* Ta$_2$BC [#63]: r2SCAN formation energy from the elements -0.73 eV per atom
* Au$_3$InO$_6$ [#12], temperature: 900, bands: hse06, doping: 19: Boltzmann transport at a constant relaxation time (r2SCAN's bands fitted to HSE06's, with spin-orbit coupling) S (n$_e$ = 10¹⁹ cm⁻³, T = 900 K, constant τ) -536 μV/K, electron conductivity effective mass at 900 K and a carrier concentration of 10¹⁹ cm⁻³ 1.12 m_e, Fermi surface complexity factor at an electron concentration of 10¹⁹ cm⁻³ and 900 K 2.7, power factor S²σ at optimal electron doping at 900 K for a relaxation time of 10 fs 51.2 μW/(cm K²), (S²σ)_max for electron doping along the highest-PF axis (CRTA, τ = 10 fs, T = 900 K) 76.5 μW/(cm K²), n-type PF_best/PF_worst at 900 K and the optimal doping for the best axis 5.7
* Li$_2$Zn$_3$Ge$_3$O$_4$N$_4$ [#81], temperature: 300: r2SCAN maximum directional lattice thermal conductivity at 300 K from the Boltzmann transport equation with r2SCAN 29.46 W/mK, κ$_L$ (avg., isotopically pure, 300 K, r2SCAN-BTE) 24.61 W/mK, four-phonon contribution to the total scattering rate of heat-carrying phonons at 300 K (BTE, r2SCAN) 3.7 %, cutoff MFP giving half of the total lattice thermal conductivity at 300 K by the BTE with the r2SCAN meta-GGA 120.9 nm, lattice thermal conductivity along the a axis at 300 K from the Boltzmann transport equation with r2SCAN 29.46 W/mK, κ$_{lat}$,b (300 K, BTE, r2SCAN) 29.46 W/mK
* AlGeO3 [C2/m]: HSE06 (remark: without LO-TO splitting) highest Γ-point phonon frequency 869 cm-1